- the aqueous cleavage of the In-O bond of In(OH)F(H2O)-OIn(OH)2(H2O) (a cluster model of In2O3) by acid hydrolysis with H3O⁺, 3 further explicit waters, etchant at 1 mol/L, hydrolysis: ωB97M-V/SMD//B3LYP-D4 (remark: this method missed its lab check; includes the metal's uptake of water; the metal may hold too few waters; forms with a further bridge, which can be much lower, were left out) ΔGRC relative to isolated reactants (T = 25 °C) -97.7 kJ mol⁻¹, free energy barrier to In–O bond breaking measured from the isolated reactants at 25 °C -55.3 kJ mol⁻¹, relative free energy of the product complex (PC) at 25 °C, with the sum of the isolated reactants set to zero -72.2 kJ mol⁻¹
- iridium in Fm-3m, no. 225, randomly placed Nb atoms on Ir sites, concentration of 2.9 per 100 host sites: LDA on PBEsol geometries density of states at the Fermi level 0.87 states/(eV atom)
- amorphous 1:4:1 indium-gallium-zinc oxide, O atom (bonded to 1 In and 2 Ga; 2.83 Å from the defect) at an O vacancy (charge +2; the missing O was bonded to 1 In, 2 Ga and 1 Zn; nearest metals Ga at 1.9 Å, Zn at 2.2 Å, In at 2.3 Å, Ga at 2.4 Å and Ga at 3.5 Å): HSE06 on r2SCAN geometries (remark: such values missed their lab check; a learned potential made the glass; includes a lasting rearrangement of the glass) ¹⁷O quadrupolar coupling constant C_Q 5.76 MHz
- single Ar atom inserted into amorphous Ti35Al15N50, ensemble average over cells, no zero-point contribution: r2SCAN (remark: not checked against measurements; a site's energy may be too low, if the glass itself settled; a cell of the glass isn't fully settled; a most stable site has a host atom moved to another place, and a lower one may have been missed; the glass itself settled at a site, which makes this unsure; a learned potential made the glass) minimum solution energy per Ar atom, referenced to gaseous Ar 2.42 eV
- an SnS-type monolayer of Pb2SeTe (Pb and Se above, Pb and Te below), in a form with the polar displacement along the diagonal, on its own relaxed lattice: PBEsol (remark: not checked against measurements) energy measured from that of the polar phase 0.10 meV per 4-atom cell
- non-crystalline Ga-Zn oxide of metal composition Ga:Zn = 1:1, nearest metal to an H on metal at an O vacancy holding two H (charge +2): HSE06 ΔSCF on r2SCAN geometries (remark: not checked against measurements; a learned potential made the glass; without the cell's charged background, about 0.2 eV higher per unit of positive charge; some sites include a lasting rearrangement of the glass) average Ga 2p chemical shift at 7 gallium sites from the mean gallium binding energy in the defect-free film 0.44 eV, ΔEB(Ga 2p) relative to the Ga average in the defect-free film (minimum of 7 Ga sites) 0.06 eV, highest Ga 2p core-level shift among 7 Ga sites, relative to the mean Ga 2p binding energy of the defect-free film 0.70 eV
- silicon (100) surface in the 2×1 reconstruction with one fluorine atom bonded to each dimer atom, surface Si atom (bonded to 3 Si, and to Si of the adsorbate; 1.5 Å below the adsorbate-free surface's top heavy atom) beside reacted Si2H6 (split into H4Si (with no bond to the surface) and FH2Si (with F from the slab, on Si)), surface coverage 0.85 nm⁻²: HSE06 ΔSCF on r2SCAN+rVV10 geometries (remark: its lab check passed, but had no case like this; other products may be lower) Si 2p3/2 binding energy (referenced to the vacuum level of the adsorbate-free surface, calibrated to one measured line) 105.64 eV, binding energy offset of the silicon 2p3/2 photoemission peak from the substrate's own peak -0.08 eV
- S3SeZn4 in P-43m, no. 215, K_i, chemically ordered alloy: r2SCAN (remark: this charge state isn't settled) shortest K–S separation, defect charge -1 2.78 Å